Computed values

- substrate-free Hf₀.₅Zr₀.₅O₂ film 7 cation layers thick, cut parallel to the (011) plane of the non-polar Pbcn crystal, indexed on a 4.9 × 5.7 × 5.2 Å cell, Hf and Zr in alternate planes, bare: HSE06 on r2SCAN+rVV10 geometries (remark: not checked against measurements; the k-mesh can miss a band edge) ionisation energy (face with the higher vacuum level) 8.15 eV, ionisation energy (face with the lower vacuum level) 7.89 eV, electron affinity (face with the higher vacuum level) 2.55 eV, electron affinity (face with the lower vacuum level) 2.29 eV, calculated band gap (counting any surface states) 5.60 eV
- a free-standing (001) film of 6 cation layers cut from polar orthorhombic (Pca21) HfO2, polar axis c, with 1 × (O replaced by NH) on each face per 26 Å² cell, faces named by its polarization as cut: one-shot HSE06 on r2SCAN+rVV10 orbitals and geometries (remark: not checked against measurements; the film left that phase as it relaxed, and what it became depends on the search; sensitive to the arrangement of H; the k-mesh can miss a band edge) ionisation energy (polarization's positive face) 6.26 eV, ionisation energy (polarization's negative face) 6.26 eV, electron affinity (polarization's positive face) 1.94 eV, electron affinity (polarization's negative face) 1.94 eV, calculated band gap (counting any surface states) 4.33 eV
- free-standing (010) slab of monoclinic (P21/c) ZrO₂ with 5 cation layers, bare: HSE06 on r2SCAN+rVV10 geometries (remark: this method missed its lab check; it may have no barrier to the lower form; only metastable; the k-mesh can miss a band edge) ionisation energy (from the bulk band edge, face with the higher vacuum level) 8.84 eV, ionisation energy (from the bulk band edge, face with the lower vacuum level) 8.71 eV